According to DFT (r2SCAN), CaHfRh$_{2}$ [P4/mmm, #123] has a L* (CIELAB colour) of 74, a CIELAB a* (+ red, − green) of -1, a b* coordinate in CIELAB colour space of 14 and a colour coordinate C* (CIELAB) of 14. At the DFT (r2SCAN) level, NbAg4Zn5 [P4/mmm] shows a L* (CIELAB colour) of 83, a CIELAB a* (+ red, − green) of -5, a b* coordinate in CIELAB colour space of 2 and a colour coordinate C* (CIELAB) of 5. At the DFT (r2SCAN) level, In$_{2}$Mg$_{2}$Sr [P4/nmm, #129] shows a L* (CIELAB colour) of 78, a CIELAB a* (+ red, − green) of 4, a b* coordinate in CIELAB colour space of -5 and a colour coordinate C* (CIELAB) of 6. According to DFT (r2SCAN), Li5Mg2Ag5 [C2/m] has a L* (CIELAB colour) of 93, a CIELAB a* (+ red, − green) of 0.00, a b* coordinate in CIELAB colour space of 9 and a colour coordinate C* (CIELAB) of 9. According to DFT (r2SCAN), Pd3SnTe [Pmc21] has a L* (CIELAB colour) of 80, a CIELAB a* (+ red, − green) of 2, a b* coordinate in CIELAB colour space of 10 and a colour coordinate C* (CIELAB) of 10. At the DFT (r2SCAN) level, CeFeH5 [Immm] shows a L* (CIELAB colour) of 58, a CIELAB a* (+ red, − green) of 4, a b* coordinate in CIELAB colour space of 3 and a colour coordinate C* (CIELAB) of 5. At the DFT (r2SCAN) level, B$_{2}$MgRu$_{5}$Y$_{2}$ [P4/mbm, #127] shows a L* (CIELAB colour) of 76, a CIELAB a* (+ red, − green) of 9, a b* coordinate in CIELAB colour space of 11 and a colour coordinate C* (CIELAB) of 15. At the DFT (r2SCAN) level, BaSr2Au2 [P21/m] shows a L* (CIELAB colour) of 81, a CIELAB a* (+ red, − green) of -3, a b* coordinate in CIELAB colour space of 15 and a colour coordinate C* (CIELAB) of 16. According to DFT (r2SCAN), LuPt$_{2}$Th [Amm2, #38] has a L* (CIELAB colour) of 70, a CIELAB a* (+ red, − green) of 5, a b* coordinate in CIELAB colour space of -3 and a colour coordinate C* (CIELAB) of 6. At the DFT (r2SCAN) level, CuHf$_{2}$Pt$_{2}$Zn [Ibam, #72] shows a L* (CIELAB colour) of 80, a CIELAB a* (+ red, − green) of -2, a b* coordinate in CIELAB colour space of 6 and a colour coordinate C* (CIELAB) of 6. According to DFT (r2SCAN), CoLa$_{4}$Mg$_{3}$ [P4/mmm, #123] has a L* (CIELAB colour) of 80, a CIELAB a* (+ red, − green) of 0.00, a b* coordinate in CIELAB colour space of 0.00 and a colour coordinate C* (CIELAB) of 0.00. According to r2SCAN+rVV10, Ag4SiTe5 [I4] has a L* (CIELAB colour) of 66, a CIELAB a* (+ red, − green) of 3, a b* coordinate in CIELAB colour space of 1 and a colour coordinate C* (CIELAB) of 3. According to DFT (r2SCAN), NNiSbSr$_{2}$ [P4/mmm, #123] has a L* (CIELAB colour) of 73, a CIELAB a* (+ red, − green) of -3, a b* coordinate in CIELAB colour space of 11 and a colour coordinate C* (CIELAB) of 11. According to DFT (r2SCAN), Al$_{3}$HfNi$_{4}$ [P4/mmm, #123] has a L* (CIELAB colour) of 72, a CIELAB a* (+ red, − green) of 0.00, a b* coordinate in CIELAB colour space of -2 and a colour coordinate C* (CIELAB) of 2. According to r2SCAN+rVV10, AuBi$_{8}$Pd$_{3}$ [R$\bar{3}$, #148] has a L* (CIELAB colour) of 86, a CIELAB a* (+ red, − green) of -1, a b* coordinate in CIELAB colour space of 0.00 and a colour coordinate C* (CIELAB) of 1. According to DFT (r2SCAN), Ge$_{2}$Pd$_{3}$Sc$_{3}$Si [P$\bar{6}$2m, #189] has a L* (CIELAB colour) of 72, a CIELAB a* (+ red, − green) of 4, a b* coordinate in CIELAB colour space of 3 and a colour coordinate C* (CIELAB) of 5. According to DFT (r2SCAN), B$_{2}$IrNb$_{2}$ [P4/mbm, #127] has a L* (CIELAB colour) of 76, a CIELAB a* (+ red, − green) of 0.00, a b* coordinate in CIELAB colour space of 1 and a colour coordinate C* (CIELAB) of 1. According to DFT (r2SCAN), Al$_{2}$La$_{3}$Pt$_{4}$ [C2/m, #12] has a L* (CIELAB colour) of 74, a CIELAB a* (+ red, − green) of 4, a b* coordinate in CIELAB colour space of 6 and a colour coordinate C* (CIELAB) of 7. At the DFT (r2SCAN) level, Fe$_{2}$PtTa [I$\bar{4}$m2, #119] shows a L* (CIELAB colour) of 78, a CIELAB a* (+ red, − green) of 2, a b* coordinate in CIELAB colour space of -2 and a colour coordinate C* (CIELAB) of 3. According to DFT (r2SCAN), AlBaIn$_{2}$Mg [I$\bar{4}$m2, #119] has a L* (CIELAB colour) of 80, a CIELAB a* (+ red, − green) of 3, a b* coordinate in CIELAB colour space of -3 and a colour coordinate C* (CIELAB) of 4. According to r2SCAN+rVV10, Au$_{2}$La$_{3}$Sb$_{3}$ [P6$_{3}$/mmc, #194] has a L* (CIELAB colour) of 73, a CIELAB a* (+ red, − green) of 3, a b* coordinate in CIELAB colour space of 1 and a colour coordinate C* (CIELAB) of 4. According to DFT (r2SCAN), Al$_{3}$Ge$_{2}$IrSc$_{3}$ [P$\bar{6}$2m, #189] has a L* (CIELAB colour) of 75, a CIELAB a* (+ red, − green) of 1, a b* coordinate in CIELAB colour space of 1 and a colour coordinate C* (CIELAB) of 1. At the DFT (r2SCAN) level, Sr2Zn15In2 [R-3m] shows a L* (CIELAB colour) of 89, a CIELAB a* (+ red, − green) of 1, a b* coordinate in CIELAB colour space of -1 and a colour coordinate C* (CIELAB) of 1. At the DFT (r2SCAN) level, Cu$_{4}$GeSi$_{3}$Sr$_{2}$ [P$\bar{4}$m2, #115] shows a L* (CIELAB colour) of 78, a CIELAB a* (+ red, − green) of 2, a b* coordinate in CIELAB colour space of 25 and a colour coordinate C* (CIELAB) of 25. At the DFT (r2SCAN) level, IrTa$_{2}$V [Fm$\bar{3}$m, #225] shows a L* (CIELAB colour) of 84, a CIELAB a* (+ red, − green) of 1, a b* coordinate in CIELAB colour space of 2 and a colour coordinate C* (CIELAB) of 2. At the DFT (r2SCAN) level, Au$_{2}$CuLa$_{3}$ [Cmmm, #65] shows a L* (CIELAB colour) of 83, a CIELAB a* (+ red, − green) of -12, a b* coordinate in CIELAB colour space of 16 and a colour coordinate C* (CIELAB) of 20. According to DFT (r2SCAN), HfNiSb [P$\bar{6}$m2, #187] has a L* (CIELAB colour) of 74, a CIELAB a* (+ red, − green) of -3, a b* coordinate in CIELAB colour space of 0.00 and a colour coordinate C* (CIELAB) of 3. At the DFT (r2SCAN) level, Ag$_{5}$MgSc$_{4}$ [P4/mmm, #123] shows a L* (CIELAB colour) of 72, a CIELAB a* (+ red, − green) of 4, a b* coordinate in CIELAB colour space of 0.00 and a colour coordinate C* (CIELAB) of 4. According to DFT (r2SCAN), PdSnSr [P2$_{1}$/c, #14] has a L* (CIELAB colour) of 78, a CIELAB a* (+ red, − green) of 1, a b* coordinate in CIELAB colour space of 10 and a colour coordinate C* (CIELAB) of 10. According to DFT (r2SCAN), Pd6PtSi [R-3] has a L* (CIELAB colour) of 81, a CIELAB a* (+ red, − green) of 1, a b* coordinate in CIELAB colour space of 8 and a colour coordinate C* (CIELAB) of 8. At the DFT (r2SCAN) level, PPa$_{2}$Ru$_{6}$ [Fm$\bar{3}$m, #225] shows a L* (CIELAB colour) of 76, a CIELAB a* (+ red, − green) of 3, a b* coordinate in CIELAB colour space of -2 and a colour coordinate C* (CIELAB) of 4. At the DFT (r2SCAN) level, Y6PtAu5 [Immm] shows a L* (CIELAB colour) of 68, a CIELAB a* (+ red, − green) of 8, a b* coordinate in CIELAB colour space of 10 and a colour coordinate C* (CIELAB) of 13.